DFT results

Within rev-vdW-DF2, the reaction Mo(NH3)F3* → MoF3* + NH3* on Mo/N-terminated β-Mo2N(001) (remark: this method missed its lab check) is found to have a forward activation barrier from the adsorbed reactant of 0.93 eV.
Within DD-r2SCAN, a Fe atom occupying a Si lattice site (FeSi) in beta-N4Si3 (total spin moment of 4 μB in the 0 charge state and 5 μB in the -1 charge state) (remark: the spin is unsure; may be a broken-symmetry spin state; such barriers missed their lab check, and real ones can be far lower) is found to have a Marcus barrier for hole capture in charge state -1 of 0.07 eV.
H2 adsorbed on amorphous MoO3 with 4.1 OH per nm² (a model of molybdenum's native oxide), carrying the product of Mo(CO)6 → Mo(CO)5* + CO (slab cell with a surface area of 1.46 nm²) was studied in optB88-vdW//r2SCAN+rVV10 (remark: not checked against measurements; one patch of a glass that a learned potential made; the precursor's own reaction is doubtful), where its molecular adsorption energy, E(surface + molecule) − E(surface) − E(molecule) equals -0.15 eV.
The W self-interstitial (W(i)) in Al5W (space group P6322, No. 182) was studied in PBEsol + defect scattering theory (remark: not checked against measurements; only the initial slope, as a whole at.% may add far less; a host atom left its site as it relaxed; may depend on the cell's size), where its average residual resistivity per at.% over crystal directions, dilute limit equals 69.4 μΩ cm per at.%.